Calculated properties

Within r2SCAN+rVV10, CO on F-passivated α-Al2O3(1-102) with 8.2 terminal and 8.2 bridging F per nm² (adsorbed without dissociation, 0.82/nm²) (remark: the surface is metastable, as it has a lower form) is found to have a d_min(C_ads···F_surf), nonbonded of 2.84 Å and a maximum change in C–O bond length upon adsorption of -0.002 Å.